At the rev-vdW-DF2 level, monolayer H-MoTe2 on a polar monolayer of α-In2Se3-type Ga2S3 (1×1 on 1×1 cells, the polar layer strained to fit, the polar layer's dipole away from H-MoTe2, which lies on its sixfold side) (remark: not checked against measurements) shows a valence band edge of H-MoTe2 relative to the vacuum below the polar layer of -3.892 eV, a conduction band offset (H-MoTe2's edge minus the polar layer's) of 0.896 eV and a conduction band edge of H-MoTe2 relative to the vacuum below the polar layer of -2.726 eV.